Calculated properties

Compound, Theory, Hirshfeld charge on the Ta in the first reactant [e], N-N distance (reacting bond in the second reactant) [Å], N-N Mayer bond order (reacting bond in the second reactant), Hirshfeld charge on the N at the reaction site in the second reactant [e]
gas-phase oxidative addition TaHCp2 + N2H4 → TaH(NH2)2Cp2, ωB97X-D3(BJ), 0.24, 1.42, 1.08, -0.23